DFT results

Formula, Symmetry, System, Functional, Lowest zone-center optical phonon frequency (negative if imaginary) [cm⁻¹]
Y3Cu2Al, "P4/mmm, tetragonal", -, DFT (PBEsol), 76.85
ScMnNiPt, "F-43m, cubic", on the lattice of ScMnRhPt, MACE-MPA-0 (machine-learned potential), 77.31
CdZn3SeTe3, "R3m, rhombohedral", at 2 GPa, DFT (PBEsol), 27.79
MgTiF6, "Fm-3m, cubic", -, PET-MAD-S 1.6+D3(BJ) (machine-learned potential), -36.50